Simulation summary

Calculations on Ir₈Li₃ZnGe₄ [#139] with HSE yield a mean atomic volume of 13.1 Å³ per atom.

Calculations on HfWCSi [R3m] with SevenNet-l3i5 (machine-learned potential) yield a mean atomic volume of 14.3 Å³ per atom.

Calculations on Fe₇Co₂Al₃ [#8] with PET-OMat-S (machine-learned potential) yield a mean atomic volume of 11.7 Å³ per atom.

With GGA-PBEsol, we obtain for WGa [I41/amd] a mean atomic volume of 15.1 Å³ per atom.

Calculations on Ta2In [I4/mmm] with MS-B86bl yield a mean atomic volume of 19.0 Å³ per atom.

Calculations on Al₇P₂AsSb₄ [#160] with PET-OMat-S (machine-learned potential) yield a mean atomic volume of 26.4 Å³ per atom.

With GGA-PBEsol, we obtain for Au₆ZnGa [#65] a mean atomic volume of 16.4 Å³ per atom.

Calculations on AlSiO₃ [#162] (ε_biax = +0.5% in the (0001) plane) with r²SCAN yield a mean atomic volume of 10.8 Å³ per atom.

Calculations on SrAuSe₂ [#12] with MACE-MPA-0 (machine-learned potential) (remark: doubtful: the cells may differ in a second way, such as a distortion that only some of them made, so their differences needn't come from the stated change) yield a mean atomic volume of 26.9 Å³ per atom.

With LAK, we obtain for InGaSb₂ [#166] a mean atomic volume of 27.9 Å³ per atom.

With PET-MAD-S 1.6 (machine-learned potential), we obtain for TiCu₃Al₈ [#21] a mean atomic volume of 15.6 Å³ per atom.

With SevenNet-l3i5+D3(BJ) (machine-learned potential), we obtain for SrCaMg₄Al₄N₈ [#1] (ε_biax = +1.5% in the (001) plane) a mean atomic volume of 12.3 Å³ per atom.

With rVV10, we obtain for Kr [#225] (pressurized to 4 GPa) a mean atomic volume of 31.9 Å³ per atom.

With PET-OMat-S (machine-learned potential), we obtain for Ni3Ag2Cu2 [C2/m] a mean atomic volume of 13.0 Å³ per atom.

Calculations on Cu₂Ge₃Se₅ [#166] with GGA-PBEsol yield a mean atomic volume of 18.8 Å³ per atom.

With HISS, we obtain for Pb₂Zn₅S₇ [#160] a mean atomic volume of 22.9 Å³ per atom.

With vdW-DF-C09, we obtain for CsTaCl₆ [#12] (remark: doubtful: it relaxed to a cell whose proportions differ from the given one's by over 8%) a mean atomic volume of 28.4 Å³ per atom.

Calculations on Zr4NiPt3Ge4 [Pm] (+1.5% uniaxial strain along [010]) with GGA-PBEsol yield a mean atomic volume of 16.5 Å³ per atom.

With r²SCAN, we obtain for YAlO₂S [#99] (ε_biax = -2.4% in the (001) plane) a mean atomic volume of 14.1 Å³ per atom.

Calculations on ReFe [C2/m] with WC yield a mean atomic volume of 12.4 Å³ per atom.

With r²SCAN, we obtain for InScGe₂O₇ [#5] (C2 atomic arrangement with 100% mixed pairs) a mean atomic volume of 12.8 Å³ per atom.

With BEEF-vdW, we obtain for W₃MoSi₂ [#42] (uniaxial strain ε = +1% along [100]) a mean atomic volume of 14.7 Å³ per atom.

With optPBE-vdW, we obtain for In3Au2Co2Sb3 [P3m1] a mean atomic volume of 22.1 Å³ per atom.

With r²SCAN, we obtain for PbIn₂Te₄ [#97] a mean atomic volume of 35.2 Å³ per atom.

Calculations on Bi₂AsS₂ [#12] with GGA-PBEsol yield a mean atomic volume of 24.8 Å³ per atom.

With r²SCAN, we obtain for D022 ZrAl3 [I4/mmm] a mean atomic volume of 17.4 Å³ per atom.

Calculations on Mn₂₁B₆As₂ [#225] with GGA-PBE yield a mean atomic volume of 10.1 Å³ per atom.

Calculations on Fe₃N₂ [#139] (treated as non-magnetic) with r²SCAN yield a mean atomic volume of 8.8 Å³ per atom.

Calculations on CoNi3Cu4 [Cmm2] with HISS (remark: doubtful) yield a mean atomic volume of 12.2 Å³ per atom.

Calculations on TiZn₂Al₅ [#12] (ε_biax = +1% in the (010) plane) with MACE-MPA-0 (machine-learned potential) (remark: doubtful) yield a mean atomic volume of 15.5 Å³ per atom.

With GGA-PBEsol, we obtain for SrPtSbAs [#11] a mean atomic volume of 24.1 Å³ per atom.

Calculations on Cu₂Se₃ [#71] with GGA-PBEsol yield a mean atomic volume of 18.9 Å³ per atom.